otherwise H-covered Si(001)-2×1, reaction Si3H8(g) → Si2H5* + SiH3* (dissociative adsorption) at the two atoms of one dimer (bare Si and bare Si), 2.36 nm² cell
functional: HSE06-D3(BJ)//r2SCAN+rVV10
remark: r2SCAN+rVV10 missed its lab check on barriers; a lower path may exist
E_a (relative to the adsorbed state): 0.70 eV
transition state energy with respect to the isolated reactants: -0.19 eV
energy barrier of the reverse step: 2.85 eV
max(E_j − E_i) over all states i and later states j of the reaction path: 0.70 eV

α-cristobalite SiO2(101) with 4.9 single silanols per nm², etch step (*NH)2(*O)SiF + HCl(g) → (*NH)2SiClF + *OH (HCl breaking the Si-O back bond; NH in place of two of the site's O neighbours), 1.63 nm² cell
functional: HSE06-D3(BJ)//r2SCAN+rVV10 with a ωB97M-V cluster correction
remark: r2SCAN+rVV10 missed its lab check on barriers
forward barrier from the adsorbed state: 2.02 eV
barrier height relative to the separated reactants: 1.54 eV
E_a (reverse): 1.09 eV

Si0.5Ge0.5(100) (2×1) reconstruction with one F on each atom of the dimers, etch step (*Si)SiF3 + *Ge-F → *Si + *Ge + SiF4(g) (SiF4 leaving, with a neighbour's F; once the site has reacted with 2 F2), at a site where one Si atom starts bonded to F at 1.56, F at 1.59, F at 1.60, Si at 2.34 Å, 1.22 nm² cell
functional: HSE06-D3(BJ)//r2SCAN+rVV10 with a ωB97M-V cluster correction
remark: r2SCAN+rVV10 missed its lab check on barriers; one random arrangement of the alloy
reaction barrier: 0.78 eV
E_a,rev (from an intermediate): 0.90 eV